DFT results

compound  space group  theory  result
VMnFe2  P4/mmm  DFT (r2SCAN)  volume 12.2 Å^3/atom
In24Sn5  I-43m  DFT (r2SCAN)  density of states at the Fermi energy including spin-orbit interaction 0.48 per eV per atom